First-principles data

Formula & Symmetry & System & Method & Remark & top zone-centre optical mode [1/cm] \\
\hline
hexagonal niobium disilicide & - & - & r2SCAN & without LO-TO splitting & 397 \\
Ba3Lu4O9 & R32 & +2% biaxial strain in the (0001) plane & r2SCAN & without LO-TO splitting & 665 \\
Au2KCs3P2 & Pm & - & r2SCAN & without LO-TO splitting & 299 \\
Co3NbS4 & P-43m & - & MACE-MPA-0 (machine-learned potential) & not the ground state; without LO-TO splitting & 397 \\
Zr3Y & P4/mmm & - & PBEsol & without LO-TO splitting & 179 \\
SnSi4C5 & R3m & - & PBEsol & without LO-TO splitting & 925 \\
Sr2AlNbO6 & Fm-3m & - & r²SCAN+D3(BJ)-ATM & without LO-TO splitting & 856 \\
WMoZr2Ge4Si4 & C222 & - & r2SCAN & without LO-TO splitting & 401 \\
Ga2In2AsP3 & P3m1 & - & PBEsol & without LO-TO splitting & 357 \\
CdCaSi & P4/nmm & - & PBEsol & without LO-TO splitting & 264 \\
ZnPdYLa & Amm2 & - & MACE-MPA-0 (machine-learned potential) & without LO-TO splitting & 146 \\
InAgC4N4 & P-43m & 6 GPa & r2SCAN & without LO-TO splitting & 2358 \\
NiTaTi2 & P4/mmm & - & PBEsol & doubtful: it relaxed to a cell whose proportions differ from the given one's by over 8%; without LO-TO splitting & 263 \\
Sc3GaAl2N6 & P3m1 & - & MACE-MPA-0 (machine-learned potential) & without LO-TO splitting & 701 \\
PbHgS2 & P-4m2 & 2 GPa & HSE06 & without LO-TO splitting & 270 \\
calcium pyroarsenate & C2/m & constrained to the Ca2Ta2O7 lattice & PBEsol & without LO-TO splitting & 881 \\